Formula & Space group & Case & Theory & Remark & Result \\
\hline
methylated amorphous SiO2 with 2.8 Si-CH3/nm² and 1.4 OH/nm² (model of SiOCH) & - & reaction OH* + BuNH2 → C4H10N* + H2O (BuNH2 = butylamine), supercell area of 1.45 nm² & optB88-vdW//r2SCAN+rVV10 & not checked against measurements; one patch of a glass that a learned potential made; the slab may have a lower form & energy change of reaction from isolated reactants to adsorbed products -0.44 eV; ΔE, separated reactants → separated products 0.00 eV; byproduct desorption energy, E_des 0.44 eV \\
alpha-alumina & - & molybdenum at an interstitial site (Mo_i), lowest-energy structure taken separately for each charge & r²SCAN & the supercell may bias an open shell's anisotropy; not checked against measurements & strain derivative of the defect formation energy, dE_f/dε, for biaxial tension in the (001) plane, q = +1, EF at the VBM -351 meV/%; rate of change of the formation energy with uniaxial-stress tensile strain along [100], q = +1, Fermi energy at the valence band edge, lowest value over orientations -138 meV/%; max. dE_f/dε over orientations (uniaxial stress ∥ [100], tensile ε > 0, q = +1, EF = E_VBM) -114 meV/% \\
gaseous TiO(OH) & - & name: hydroxooxotitanium & binary-encounter-Bethe (BEB) theory on Hartree-Fock orbitals with an ωB97M-V threshold & not checked against measurements; its ionization threshold is unsure; Hartree-Fock's electronic state may differ from DFT's & maximum total EI cross section 7.25 Å²; electron energy at which the ionization cross section peaks 89 eV \\
amorphous InGaZnO4 of low density (5.53 g/cm³) & - & Zn atom (neighbours O at 1.91, 1.97, 1.97 and 2.07 Å; nearest metal In at 2.93 Å; 2.52 Å from the defect) at interstitial H (charge +1; as a hydroxyl; nearest metals Zn at 2.5 Å, Ga at 2.7 Å, In at 2.8 Å, Zn at 2.9 Å and Zn at 3.0 Å) & HSE06 on r2SCAN geometries & such values missed their lab check; a learned potential made the glass & ⁶⁷Zn quadrupolar coupling constant C_Q 22.7 MHz; ηQ 0.45 \\
molybdenum disilicide & I4/mmm & free-standing 0.46 nm diameter [100] nanowire, Mo2Si2 per period, 4 atoms in total & PBEsol on rescaled r2SCAN geometries & functionals differ widely on its moments & electronic density of states at the Fermi energy, N(EF) 0.676 states/(eV atom) \\
reaction Ir(Me-amd)(CO)2* → Ir(CO)2* + Me-amd* on Ir(111) & - & Me-amd: N,N'-dimethylacetamidinate & optB88-vdW//rev-vdW-DF2 & this method puts whole depositions too far uphill & reaction energy relative to isolated adsorbed species, without coadsorbate interactions -0.16 eV \\
the reaction CH3CH* → CH2CH* + H* on Mo(111) & - & - & r2SCAN+rVV10//rev-vdW-DF2 & not checked against measurements & reaction energy relative to isolated adsorbed species, without coadsorbate interactions -0.55 eV \\
the aqueous equilibrium [Ru(C5H7O2)(H2O)4]²⁺ ⇌ [Ru(C5H7O2)(OH)(H2O)3]⁺ + H⁺ & - & ligand, in any protonation state: acetylacetonate & ωB97M-V/SMD//B3LYP-D4 with no outer waters and a literature proton hydration energy & this method missed its lab check; the method's mean absolute error on like measurements is 4.1 log units & ionisation constant pKa at 25 °C 0.1; standard Gibbs free energy of reaction at 25 °C 0.4 kJ mol⁻¹ \\
cyclo[C(CCH2)CHCHCHCH](ads) → cyclo[C(CCH2)CCHCHCH](ads) + H(ads) on the mixed Ru/Si-terminated (110) surface of CsCl-structured RuSi & - & - & harmonic transition-state theory on RPBE//rev-vdW-DF2 & the barrier may be too low, as DFT didn't follow the whole path & log10 of the rate constant of the forward reaction in s⁻¹ at 200 °C 6.6; log10 of the rate constant of the forward reaction in s⁻¹ at 300 °C 7.9; log10 of the rate constant of the forward reaction in s⁻¹ at 400 °C 8.8; 300 °C reverse rate constant per site at unit coverages, log10(k/s⁻¹) 4.9; common logarithm of the reaction probability per molecule striking the surface from the gas at 300 °C -7.1 \\
HZO & P21 & arsenic at the zirconium position (AsZr), ordered alloy, elemental reference states for all atomic chemical potentials & rev-vdW-DF2 with HSE06 band edges & not checked against measurements & defect formation energy at mid-gap 7.50 eV; most stable charge state with the Fermi level at midgap -1 e \\
non-crystalline HfO2 with 6.7 surface OH groups per square nanometer & - & H2 adsorbed on a full inhibitor layer of bis(dimethylamino)dimethylsilane (bound by SiMe2(NMe2)2 + H* → SiC4H12N* + C2H7N; 1.7 per nm²), supercell area of 1.19 nm² & ωB97M-V//r2SCAN+rVV10 & r2SCAN+rVV10 missed its lab check on layers' densities and losses; one patch of a glass that a learned potential made & molecular adsorption energy, E(surface + molecule) − E(surface) − E(molecule) -0.07 eV \\
wurtzite ZnO & P63mc & Cr on Zn's site, charge +2, spin 1, about C3v symmetry, nucleus: O with 4 Zn at 1.94 to 1.99 Å, 3.79 Å from the atom with the most spin, mean of 6 alike & PBEsol on HSE06 geometries & - & ¹⁷O hyperfine coupling (Axx + Ayy + Azz)/3 -1.02 MHz; electron–nuclear dipolar coupling constant T for ¹⁷O (A∥ = A_iso + 2T) -0.22 MHz; ¹⁷O quadrupole coupling constant 0.31 MHz; local spin population from Voronoi analysis 0.002 electrons \\
gallium nitride & P63mc & P on N's site at the threading mixed (a+c) dislocation, 1/3⟨11-23⟩(1-100) slip system, dislocation line along [0001], lowest-energy core configuration found, 1 defect per 10.4 Å of dislocation length & dielectric-dependent r2SCAN hybrid on r2SCAN geometries & the same calculation in r2SCAN missed its lab check in Si; the core shifts or is rebuilt, so it depends on the defects' spacing; may not be converged with the cell's size & dislocation binding energy of the defect with charge 0, positive if attractive 3.34 eV \\
gas-phase dissociation InH(OiPr) → In(OiPr) + H & - & - & PBE0-D3(BJ)//ωB97X-D3(BJ) & not checked against measurements & BDE(0 K) 0.88 eV \\
gas-phase reaction TiF4 + H2 → TiHF3 + HF & - & - & ωB97M(2)//PBE0-D3(BJ) & not checked against measurements; the saddle lies below the separated products & ΔH‡ (298 K), one step, relative to separated reactants 183.3 kJ mol⁻¹ \\
bare Cu(111) surface & - & reaction Ru(EtCp)2 → C14H17Ru* + H* (by C-H scission; Ru(EtCp)2 = bis(ethylcyclopentadienyl)ruthenium) at a full inhibitor layer of diethyl sulfide (bound by Et2S → C4H9S* + ½ H2; 2.7 per nm²), supercell area of 1.48 nm² & optB88-vdW//r2SCAN+rVV10 & not checked against measurements; the inhibitors move aside, over an unknown barrier & energy change of reaction from isolated reactants to adsorbed products 0.61 eV \\
amorphous In-Ga-Zn-O (In:Ga:Zn = 2:1:3) & - & In atom (bonded to 5 O at 2.07 to 2.20 Å) (the higher in coupling of 2 such), undefected host, quenched structure no. 2 & HSE06 on r2SCAN geometries & such values missed their lab check, which had only other elements; a learned potential made the glass & C_Q(¹¹⁵In) 190 MHz \\
germanium & - & platinum hopping between interstitial positions, path: the lowest for long-range travel, charge 0 & GGA-PBEsol & the same calculation in r2SCAN missed its lab check & migration volume ΔVm = ∂Em/∂P -3.3 Å³; minimum ∂Em/∂ε_biax over orientations, (001) plane, tensile strain positive 15 meV/%; dE_m/dε for in-plane biaxial strain, (001) plane (ε > 0 in tension, max. over orientations) 17 meV/%; smallest signed change in migration barrier per unit tensile strain over all orientations, uniaxial stress along [110] -14 meV/%; maximum strain derivative of the migration barrier over orientations, uniaxial stress along [110] (tensile strain positive) 31 meV/% \\
Ti(C2H5)I3 on Al-terminated Al3Ti(110) & - & - & rev-vdW-DF2 & - & C–C bond distance in the adsorbate 1.54 angstrom; length of the longest Ti-I bond within the adsorbed species 2.92 angstrom \\
SnSe2 (top)/GaSe (bottom) bilayer with antiparallel alignment and AbbA CbA stacking & - & atomic planes listed from the bottom, A/B/C for anions, layers strained to share one in-plane unit cell & rev-vdW-DF2 & not checked against measurements & dipole potential step (upper vacuum relative to lower vacuum) -93.9 mV; interlayer shear mode (SM) frequency for rigid layers 15.8 cm^-1; out-of-plane rigid-layer mode frequency 25.5 cm^-1 \\
amorphous Si3N4 surface with 4.3 NH2 nm⁻² and 4.3 NH nm⁻² & - & SiH4 adsorbed, supercell area of 1.16 nm² & r2SCAN+rVV10 & one patch of a glass that a learned potential made; the slab has a lower form & shortest silicon–nitrogen distance, from the molecule to the surface 2.92 angstrom; Bader charge of the adsorbate -0.02 e \\
free-standing (-111) slab of monoclinic (P21/c) ZrO2 with 5 cation layers & - & 4 O replaced by NH on each surface per 44 Å² cell & r2SCAN+rVV10 & not checked against measurements & ECoN in cation layer 1 from the surface (mean of both sides) 6.0; ECoN in cation layer 2 from the surface (mean of both sides) 6.8; ECoN in cation layer 3 from the surface (mean of both sides) 6.7 \\
exchange reaction CuCl(g) + Si2H6(g) → CuH(g) + SiH3SiH2Cl(g) & - & - & CCSD(T)//ωB97X-D3(BJ) & not checked against measurements & enthalpy of reaction at 298 K 35.6 kJ mol⁻¹ \\
boron-doped wurtzite GaN (8.33% of cation sites) & - & (0001) film with εxx = εyy = -3% in the film plane, one Ga44B4N48 SQS supercell, all dipoles reversed together via the layered hexagonal structure & r2SCAN+rVV10 & not checked against measurements & polarization reversal barrier 567.5 meV per formula unit; energy offset of the reversed-polarization state from the starting state, without dopant migration -0.2 meV per formula unit \\
subsurface interstitial H under the Si-terminated IrSi(011) surface & - & axes b < a < c, 1.3 H atoms/nm², most stable site up to 2.15 Å deep & BEEF-vdW on rescaled rev-vdW-DF2 geometries & the same calculation in rev-vdW-DF2 missed its lab check on pure metals & E_abs(H) vs. ½ H2(g) (exothermic if < 0) 0.88 eV; energy difference ΔE with respect to H at the surface adsorption site 1.12 eV \\
gaseous InCl2(OCH2CF3) & - & name: dichloro(2,2,2-trifluoroethoxo)indium & binary-encounter-Bethe (BEB) theory on Hartree-Fock orbitals with an ωB97M-V threshold & not checked against measurements & ionization rate constant Kiz for Maxwellian electrons at Te = 2 eV 2.1e-16 m³/s; ionization rate constant Kiz for Maxwellian electrons at Te = 3 eV 2.1e-15 m³/s; ionization rate constant Kiz for Maxwellian electrons at Te = 5 eV 1.6e-14 m³/s; ionization rate constant Kiz for Maxwellian electrons at Te = 10 eV 9.3e-14 m³/s \\
gas-phase dissociative ionization e⁻ + LaCl2(NHMe) → LaCl(NHMe)⁺ + Cl + 2 e⁻ & - & - & CCSD(T)//ωB97X-D3(BJ) & not checked against measurements & Eth (thermochemical, 0 K) 10.62 eV \\
Si3Ge (P-4m2) with Al on 2.08% of the Si sites (7.5×10²⁰ cm⁻³) & - & ordered alloy, periodic array of neutral dopants, site beside 2 Si and 2 Ge, at the undoped r2SCAN lattice, site symmetry mm2, no spin-orbit coupling & TASK on r2SCAN geometries & the same calculation in HSE06 missed its lab check; another form is close in energy, and other methods may prefer it & computed Δ(EC − EV) of the pristine host with the same density p of jellium-compensated holes 0.017 eV; Drude effective mass of the pure host with as many valence-band holes on a homogeneous negative background 0.316 m0; unscreened plasma energy of the pristine host with as many holes and a uniform compensating background charge 1.81 eV \\
adsorbed CHCHCHCCCHO on Ru(10-11) & - & - & RPBE//rev-vdW-DF2 & the same calculation in rev-vdW-DF2 missed its lab check & formation energy taking CH4(g), H2O(g) and H2(g) as reference states 7.35 eV \\
tetragonal P42/nmc Hf0.5Zr0.5O2 with Gd and Ta substituting 6.25% and 6.25% of the cations, respectively & - & cell and ions relaxed to zero stress, single Hf14Zr14Gd2Ta2O64 SQS cell & r2SCAN+rVV10 & - & mass density 8.448 g/cm3; effective polar phonon frequency 190 cm^-1 \\
the gas-phase dissociative electron attachment e⁻ + MoClBr3 → MoClBr2⁻ + Br & - & - & ωB97M-V//ωB97X-D3(BJ) & not checked against measurements & Eth (thermochemical, 0 K) -0.06 eV \\
bare W(110) surface & - & HfI4 adsorbed on a full inhibitor layer of (dimethylamino)trimethylsilane (bound by SiMe3(NMe2) → SiC5H14N* + ½ H2; 2.0 per nm²), less one molecule per cell,, supercell area of 1.48 nm² & transition-state theory on optB88-vdW//r2SCAN+rVV10 & not checked against measurements; with estimated vibrations & Arrhenius Ea for molecular desorption at 250 °C 4.08 eV; 150 °C rate constant for desorption as the intact molecule, as log10(k/s⁻¹) -29.8; 250 °C rate constant for desorption as the intact molecule, as log10(k/s⁻¹) -20.5; 350 °C rate constant for desorption as the intact molecule, as log10(k/s⁻¹) -14.2 \\